PBEsol run on VFe3N [P4/mmm], (110) biaxial strain, ε = -1.5% (remark: doubtful) finished: net magnetic moment = 0.74 μB per atom
PW91 run on KMgAs [P4/nmm], (100) biaxial strain, ε = +1.5% finished: lowest optical phonon at the zone centre (negative if imaginary) = 92.97 cm⁻¹
LDA run on ZnSc2SiO6 [I4/m], under an applied pressure of 8 GPa finished: change in volume = -3.573 %
HSEsol run on rutile titanium(IV) oxide [P4_2/mnm], under uniaxial strain of +1% in the [100] direction finished: calculated band gap = 3.29 eV [measured: unstrained TiO2 (rutile, P42/mnm): band gap 3.0 eV (direct)]
PET-OMAD-S (machine-learned potential) run on RuCuAl [I4mm] finished: volume = 12.8 Å³ per atom
PBEsol run on LaCo2GeSi [I4mm], (110) biaxial strain, ε = -0.75% finished: volume = 16.2 Å³ per atom
LDA run on ordered PbSi2As1.5P1.5, ultrathin sheet, lattice fixed to that of Si4Ge2As3P3 finished: calculated smallest direct gap = 1.217 eV
PBEsol run on LaScAl2O6 [Imm2], under an applied pressure of 4.5 GPa finished: volume = 10.0 Å³ per atom